DFT results

- the reaction Mo(CH2CHCH2)Cp(CO)2* + O* → Mo(CH2CHCH2)(CO)2* + cyclo[CH(O)CHCHCHCH]* on Mo(110) precovered with 4.6 O per nm², 1.75 nm² cell: rev-vdW-DF2 (remark: the barrier may be too low, as DFT didn't follow the whole path; DFT didn't follow the whole path) Mo-C bond length in the transition state (breaking bond) 3.17 Å, transition-state C–O distance for the bond being formed 1.45 Å, TS imaginary mode frequency with a frozen slab (absolute value) 48 1/cm, Bader charge on the adsorbate in the transition state (net) -3.35 e, ZPVE correction to the forward barrier height -0.06 eV